Calculated properties

V2MoS5Te in P3m1; rVV10; net moment 0.18 μB/atom